Computed values

## (10-10) Sc3PtZn3Si2 surface in P-62m, hexagonal, 11.3 Å film
HSE12s results
work function: 3.33 eV

## NaLi2Sc6Nb3N12 in Fmm2
PBEsol results
electron effective mass: 0.50 m_e

## Y5Ga4 in C2/m, monoclinic
HSE06 results
calculated band gap: 0.00 eV

## LaTlSSe in R3m, (11-20) surface, 10.7 Å film
r²SCAN+SOC results
remark: doubtful: it includes the strain energy of another functional's geometry
surface energy: 0.62 J/m2

## Y4NbN5 in I4, tetragonal
HSE06 results
density of states within about 0.2 eV of the Fermi level: 0.234 states/eV per atom

## CaPtAl2, (11-20) film, about 9 Å thick (on the ordered crystal's own axes), with In for the outermost Al
TASK results
density of states within about 0.2 eV of the Fermi level: 0.438 states/eV per atom

## (001) Mo2Rh2Pt5 surface in C2/m, monoclinic, 15.6 Å film
HSE06 results
remark: doubtful: it includes the strain energy of another functional's geometry
surface energy: 3.07 J/m2

## Mn5FePt2Ni8 in P-1, triclinic
r2SCAN results
magnetic moment: 1.79 μB/atom

## (100) MgLa2Y surface in I-4m2, tetragonal, 7.4 Å film
r2SCAN results
density of states within about 0.2 eV of the Fermi level: 1.349 states/eV per atom

## (100) Pd8SbP2 surface in C2/m, monoclinic, 3.5 Å film
r²SCAN+SOC results
work function: 4.61 eV

## (110) WRu3Si2 surface in P4/mmm, tetragonal, 8.1 Å film
r²SCAN+SOC results
work function: 4.77 eV

## (110) MgRuNiAl surface in F-43m, cubic, 4.2 Å film
optB88-vdW results
work function: 3.74 eV

## Zn2Al7 in P-31m, (10-10) surface, 4.2 Å film
HISS results
remark: doubtful: it includes the strain energy of another functional's geometry
surface energy: 1.02 J/m2

## Nb4Ru4CN3 in I4mm
r2SCAN results
volume: 12.0 Å³/atom

## (100) TiFe2Al5 surface in I4/mmm, tetragonal, 9.8 Å film
HSE06 results
density of states within about 0.2 eV of the Fermi level: 0.221 states/eV per atom
spin polarisation near the Fermi level: -3.98 %
largest spin moment on one atom: 2.946 μB

## Ti3TaC in C2/m, monoclinic, Va(Ta)^× center, 30-atom cell
r2SCAN results
mean outward shift of the defect site's first shell of neighbours: -0.002 Å
largest shift of a host atom: 0.194 Å